Within PBEsol, CoCu2Ba2O2SeS (space group No. 65) is found to have a net magnetic moment of 0.2 μB/atom. Within SCAN+rVV10, V3S4 (space group No. 12) (remark: not the ground state) is found to have a net magnetic moment of 0.3 μB/atom. Within PBEsol+SOC, CoFeTaTi (space group No. 216) is found to have a net magnetic moment of 0.4 μB/atom. Within PBEsol, the (0001) surface of InCrO3 (space group R-3) (9.4 Å film) is found to have a net magnetic moment of 0.6 μB/atom.